First-principles data

r²SCAN + spin-orbit coupling predicts that Cd₂O₄Pt [Pbam] has a spin splitting ΔE_VB of 0.00 meV, a k-linear spin-splitting coefficient of the valence band of 0.00 eV Å, a spin splitting Δ_CB of 0.00 meV and a spin-splitting coefficient α for conduction electrons of 0.00 eV Å. r2SCAN meta-GGA gives VO2F [Cc] a hole effective mass along the c axis of 3.6 m_0 and a m_h* along b of 11 m_0.